Simulation summary

formula & space group & case & theory & remark & result \\
\hline
CsCl-type ScPd & - & - & PBEsol + Boltzmann transport & the same calculation in r2SCAN missed its lab check & electron mean free path at 295 K, ρλ/ρ$_{ph}$ 6.55 nm; current-weighted mean electron scattering length λ$_{mfp}$ at 295 K 7.08 nm \\
wurtzite-structure Ga$_{0.75}$Sc$_{0.25}$N with 2.08% of its cation sites occupied by In & - & zero stress, one Ga$_{35}$Sc$_{12}$InN$_{48}$ special quasirandom structure (SQS) & r2SCAN+rVV10 & - & effective coordination number of N 3.9; mean bond length around N 1.982 Å \\
(111) facet of SrF$_2$ & - & reaction Sr* + 2 F* + pyridine(g) → Sr vacancy + SrF2(py)(g) (py = pyridine) at a top Sr atom (originally bonded to 7 F), surface area of 1.29 nm² per cell & rev-vdW-DF2//r2SCAN+rVV10 & not checked against measurements & energy of the overall reaction per atom removed 5.31 eV \\
β-Si3N4 & P63/m & interstitial Si, charge +3, Cs symmetry, local vibrational mode: the highest of 2 found about its light atoms, mostly of atoms other than the defect's Si, in a phonon gap & RPBE at r2SCAN's lattice & its lab check passed, but had no case like this; further local modes may be missing; may lie within the host's longitudinal optical band & vibrational frequency in the harmonic approximation 774 cm-1 \\
a-HfO$_2$ (6.7 OH/nm²) & - & MoO2Cl2 adsorbed on a full inhibitor layer of acetic acid (bound by AcOH + OH* → C2H3O2* + H2O; 6.7 per nm²), A = 1.19 nm² per cell & ωB97M-V//r2SCAN+rVV10 & not checked against measurements; one patch of a glass that a learned potential made & molecular E$_{ads}$, negative for exothermic adsorption -1.11 eV \\
14-cation-layer α-Ga$_2$O$_3$(01$\bar{1}$2) slab (corundum, R$\bar{3}$c) in vacuum & - & indices based on a 5.0 × 5.0 × 13.4 Å unit cell, bare surfaces & r2SCAN on r2SCAN+rVV10 geometries & not checked against measurements & γ$_{surf}$ (mean of both faces) 1.53 J/m2; energy relative to the bulk β (C2/m) phase 210.4 meV per cation; energy of the crystal that it was cut from relative to the bulk β (C2/m) phase 28.6 meV per cation; absolute vacuum-level difference between the two surfaces 0.00 eV \\
the gas-phase reaction TiCp2Me2 + SiH4 → TiCp2HMe + SiH3Me & - & - & CCSD(T)//PBE0-D3(BJ) & not checked against measurements & Δ‡H (one step, 298 K, from separated reactants) 109.8 kJ/mol \\
isolated neutral P–Cl atom pair & - & zero of energy at infinitely separated atoms, lowest electronic state obtained & scalar-relativistic r2SCAN & not checked against measurements & potential energy of interaction with the atoms 1 Å apart 72.65 eV; potential energy of interaction with the atoms 1.1 Å apart 45.57 eV; potential energy of interaction with the atoms 1.2 Å apart 27.19 eV; potential energy of interaction with the atoms 1.3 Å apart 15.18 eV; potential energy of interaction with the atoms 1.4 Å apart 7.507 eV; potential energy of interaction with the atoms 1.5 Å apart 2.700 eV \\
layer of adsorbed CH$_3$ on Mo/Si-terminated tetragonal MoSi$_2$(110) & - & in-plane cell area 1.25 nm² & RPBE//rev-vdW-DF2 & not checked against measurements; lies above a mixture of thinner and denser layers in rev-vdW-DF2 & ΔE$_{ads}$ per adsorbate (mean, 3.2 nm^-2, negative = exothermic) -1.48 eV \\
reaction RuCp2(g) + AlH3(N(CH3)3)(g) → RuAl(s) + 2 CpH(g) + N(CH3)3(g) + 1/2 H2(g) & - & - & ωB97M(2) with measured sublimation enthalpies and rev-vdW-DF2's formation energy of the solid & the same calculation in ωB97M-V missed its lab check & enthalpy change of the reaction at 298 K -0.21 eV \\
OH⁻-mediated Y–O bond scission in the Y$_2$O$_3$ model cluster YCl$_2$(H$_2$O)-OY(OH)$_2$(H$_2$O) in water & - & reactants plus 3 explicit H2O, etchant conc. 1 M, hydrolysis route & PBE0-D3(BJ)/SMD//B3LYP-D4 & this method missed its lab check; includes the metal's uptake of water; the metal may hold too few waters; forms with a further bridge, which can be much lower, were left out & G$_{rel}$ of the reactant complex (RC) at 25 °C, with the infinitely separated reactants set to zero -77.0 kJ/mol; free energy of the product complex with respect to the isolated reactants at 25 °C -35.2 kJ/mol \\
rearranged form of amorphous SiO2 with F & - & one impact of a neutral 5 eV H atom, incident along the normal, on a line that passes 0.56 Å from F 1.4 Å below the top and 0.92 Å from Si 2.3 Å below the top, slab at 0 K & r2SCAN molecular dynamics & not checked against measurements; one trajectory, not a mean; a learned potential made the glass & kinetic energy of the reflected hydrogen atom 3.57 eV; reflected H energy as a percentage of its incident energy 71.4 %; outgoing angle of the reflected hydrogen atom with respect to the surface normal 46 deg; angular deflection of the scattered hydrogen from its initial direction 134 deg \\
hydrogen-passivated Si(100)-2×1 surface with a single H on every dimer atom & - & Cl atom (bonded to Si of the surface) of reacted PCl3 (split into Cl2P (on Si) and Cl (on Si)), adsorption density 0.85 nm⁻² & HSE06 ΔSCF on r2SCAN+rVV10 geometries & not checked against measurements; other products may be lower & Cl 2p3/2 CLS vs. P-bonded Cl in gas-phase PCl$_3$ -2.49 eV \\
Ge & - & substitutional gold, overall spin moment 0 μB when the defect charge is +1, 1 μB when it is 0 & HISS & the spin is unsure; such values missed their lab check & vertical photoluminescence energy for electron capture at charge +1 0.86 eV; optical ionization energy (vertical) for electron detrapping from charge 0 1.00 eV; vertical emission energy for radiative capture of a hole by the defect in charge state 0 0.06 eV; optical ionization energy (vertical) for hole detrapping from charge +1 0.20 eV \\
clean (111) surface of copper & - & RuO4 adsorbed on a full inhibitor layer of butanoic acid (bound by nPrCOOH → C4H7O2* + ½ H2; 6.1 per nm²), less one molecule per cell,, A = 1.48 nm² per cell & transition-state theory on rev-vdW-DF2//r2SCAN+rVV10 & not checked against measurements; it binds more strongly between the inhibitors; the adsorbed precursor is ionized, so this holds only at about one per cell; with estimated vibrations & molecular desorption activation energy from the local Arrhenius slope at 250 °C 0.52 eV; 150 °C rate constant for desorption as the intact molecule, as log10(k/s⁻¹) 9.2; 250 °C rate constant for desorption as the intact molecule, as log10(k/s⁻¹) 10.4; 350 °C rate constant for desorption as the intact molecule, as log10(k/s⁻¹) 11.2 \\
gas-phase reaction RuO4 + Si(OH)3(Si(OH)3) → RuO2(OSi(OH)3)2 & - & second reactant: a molecular model of an oxygen vacancy, which is an Si-Si bond; surface modeled: silica & r2SCAN-D4 on a saddle from the learned potential OrbMol-v2 & not checked against measurements; DFT didn't confirm this saddle & electronic energy of the singlet transition state relative to the separated reactants -6.4 kJ/mol \\